Simulation summary

Crystal & Symmetry & System & Functional & Result \\
\hline
SnCd$_{2}$S$_{4}$ & I$\bar{4}$ & (001)-oriented surface & HSE06, as a correction to r²SCAN+rVV10 & ionisation energy (IE) of the most stable crystal face calculated with HSE06 6.46 eV; EA (HSE06) 4.00 eV \\
CaMgSe2 & R-3m & - & r²SCAN & mass density 3.98 g cm⁻³; formation energy ΔE$_{cp}$ relative to the most competing phases 27 meV/atom; cohesive energy (E$_{coh}$) 4.08 eV per atom \\
Cs$_{2}$TeSe$_{3}$ & P2$_{1}$3 & - & HSE06 & computed band-gap energy 2.09 eV \\
Ba19Se21 & P-1 & - & HISS & computed E$_{g}$ (HISS) 2.39 eV \\
HgCa$_{3}$Ba$_{8}$Se$_{4}$O$_{24}$ & Pm$\bar{3}$m & - & r²SCAN & shear modulus 68 GPa; tensile modulus 172 GPa \\
CuAl2PN4 & Pmn21 & (120) surface & r²SCAN & specific surface energy 2.03 J/m² \\
Ga$_{10}$Mg$_{3}$Ge$_{3}$P$_{16}$ & P$\bar{4}$3n & - & r²SCAN & atomic volume 20.9 Å³ per atom \\
half-Heusler RuZrTe & - & - & an optimally tuned hybrid (PBE-based) & tuned percentage of short-range HF exchange 4.4 %; spatial spread of the Wannier orbital on which the hybrid functional is tuned 5.01 Å² \\